First-principles data

LiZnVO4 (lithium zinc vanadate) [I-4] by HSE06 hybrid DFT -> calculated band gap 4.8 eV